{"formula": "trigonal Zn₉Ir₂Ru(011̄1) surface", "sg": "P3̄m1", "xc": "r²SCAN", "surface energy γ [J/m^2]": 1.2}
{"formula": "orthorhombic GaN₂H₅F₂", "sg": "Aem2", "xc": "r2SCAN+rVV10", "magnetic moment per atom [μ_B/atom]": 0.0}
{"formula": "triclinic Al₂Ga₃Zn₃CdCsTe₃Se₉", "sg": "P1", "xc": "HSE06", "theoretical bandgap [eV]": 2.5}
{"formula": "orthorhombic Cu₃Ac(110) surface", "sg": "Immm", "xc": "r2SCAN+rVV10", "WF [eV]": 2.9}
{"formula": "orthorhombic zinc nitride fluoride", "sg": "Pna2₁", "xc": "HSE06", "theoretical bandgap [eV]": 2.5, "lab value": "Zn2NF (phase not stated): band gap 2.8 eV"}
{"formula": "cubic InAuPtYb", "sg": "F4̄3m", "xc": "PBEsol", "mass per unit volume [g/cm3]": 14.59, "formation energy with respect to competing phases [meV atom⁻¹]": 74, "D(EF) [per eV per atom]": 0.92}
{"formula": "cubic AgCa₂Sb", "sg": "Fm3̄m", "case": "neutral vacant Ag site", "xc": "r2SCAN+rVV10", "change in net magnetic moment per vacancy [Bohr magnetons]": 0.00}
{"formula": "orthorhombic Sn₂Zn₂Sr₃", "sg": "Immm", "xc": "r²SCAN", "shear modulus μ [GPa]": 26, "tensile modulus [GPa]": 63}
{"formula": "hexagonal PbGa₁₆Y₇", "sg": "P6/mmm", "xc": "r²SCAN", "mass per unit volume [g/cm3]": 6.34, "formation energy with respect to competing phases [meV atom⁻¹]": 38, "E_coh [eV/atom]": 3.85, "D(EF) [per eV per atom]": 0.29}
{"formula": "tetragonal InBa₂As₂F(001) surface", "sg": "I4̄2d", "xc": "r2SCAN+rVV10", "remark": "perhaps lowered by a distortion", "surface energy γ [J/m^2]": 0.9}
{"formula": "monoclinic Hf₃Lu₂", "sg": "P2/m", "xc": "r²SCAN", "remark": "the magnetic order is undecided", "maximum atomic magnetic moment μ_max [Bohr magnetons]": 0.30, "magnetisation μ0M [T]": 0.08, "magnitude of the spin polarization at the Fermi level [%]": 4, "min(E_non-FM) − EFM [meV per magnetic atom]": 0.0}
{"formula": "monoclinic Ti₂GeO₆", "sg": "C2/m", "xc": "r2SCAN+U", "mass per unit volume [g/cm3]": 4.38, "formation energy with respect to competing phases [meV atom⁻¹]": 31}